[PBEsol] TaSiC2 (#186), antimony-for-tantalum substitution (SbTa), 12.5% Sb-doped: average DOS within approximately ±0.4 eV of the Fermi level = 0.358 states/eV per atom
[PET-OMat-S (machine-learned potential)] zincblende GaP, (110)-oriented surface, thickness t = 15.4 Å: E_surf = 0.75 J/m2; vs expt.: surface energy = 1.9 J/m² (zinc-blende, (110) face)
[r²SCAN+rVV10] Ti2OSSe (#187), neutral titanium vacancy (VTi) (3-fold site), periodic cell with 30 atoms: average DOS within approximately ±0.4 eV of the Fermi level = 0.455 states/eV per atom
[HSE06@PBE] Sb4S3Te3 (Cm), neutral S vacancy (site 2 of 3), 30-atom cell (remark: doubtful: the step to a band edge, which was taken from another method's bands, may not hold here): calculated largest eigenvalue gap in the neighborhood of the Fermi level = 0.279 eV, calculated gap between the highest occupied and lowest unoccupied levels = 0.279 eV